With LAK, we obtain for orthorhombic CdSbS2Cl (space group Pnma) (remark: doubtful: it includes the strain energy of another functional's geometry) a formation enthalpy of -0.82 eV atom⁻¹.
Calculations on tetragonal TiTaRuCo (space group P4mm) with DFT (PBE) yield a formation enthalpy of -0.40 eV atom⁻¹.
Calculations on trigonal Sc2GaN3(10-10) surface (space group P-3m1) (d_slab = 5.5 Å) with DFT-LDA (remark: doubtful: it includes the strain energy of another functional's geometry) yield an E_surf of 2.08 J m⁻².
With WC, we obtain for cubic tungsten(1 1 1) surface (space group Im-3m) (d_slab = 7.3 Å) an average DOS within approximately ±0.2 eV of the Fermi level of 0.870 states/eV per atom.